DFT results

With r2SCAN, we obtain for CuAl2 (θ phase) (211) twin boundary with Mo on Cu sites (solute coverage of one atom per 0.74 nm²) (remark: not checked against measurements) a segregation energy from a substitutional site in bulk CuAl2 (negative if bound) (most stable site) of -0.79 eV.
Calculations on an isolated GeO2(100) slab of 2 cation planes built from the α-PbO2-like Pbcn phase (pristine surface, indexed using lattice parameters 4.3, 5.3 and 4.8 Å) with r2SCAN+rVV10 (remark: not checked against measurements; the film left that phase as it relaxed, and what it became depends on the search) yield an excess energy per surface area (mean of both faces, relative to the crystal) of 1.872 J/m², an energy relative to the bulk rutile (P42/mnm) phase of 1584.5 meV per cation and a magnitude of the difference between its faces' vacuum levels of 0.00 eV.
With r2SCAN+rVV10, we obtain for initially bare Ir(100), after adsorbing 6.8 O per nm² (1.18 nm² cell) (remark: from a provisional projection) a mean ICOHP of the intact back bonds to Ir before the modification (surface Ir bonded to 1 O of the added atoms) of -1.62 eV and a mean ICOHP of the intact back bonds to Ir after the modification (surface Ir bonded to 1 O of the added atoms) of -1.47 eV.
Calculations on Ru (space group No. 225) (uniaxial strain ⊥ (111), zero transverse strain) with r2SCAN (remark: run without spin, though a magnetic state lies lower at the highest stress) yield a distance between the Ru-Ru neighbours that the load stretches most (at 0% tensile strain) of 2.676 Å, a distance between the Ru-Ru neighbours that the load stretches most (at 1.2% tensile strain) of 2.698 Å and a distance between the Ru-Ru neighbours that the load stretches most (at 3% tensile strain) of 2.730 Å.